Simulation summary

| Compound | Case | Method | Remark | ⁷¹Ga quadrupole coupling constant (C_Q) [MHz] |
|---|---|---|---|---|
| amorphous In-Ga-Zn oxide (In:Ga:Zn = 1:2:1) | Ga atom (bonded to 5 O at 1.86 to 1.96 Å), defect-free, quenched sample 5 | HSE06 on r²SCAN geometries | such values missed their lab check; a learned potential made the glass | 8.2 |